Simulation summary

| Formula | Symmetry | Functional | Calculated band gap [eV] |
|---|---|---|---|
| HfLuNbO6 | Cc, No. 9 | HSE06 | 5.20 |
| B4BaO7 | C2, No. 5 | HSE06 | 8.56 |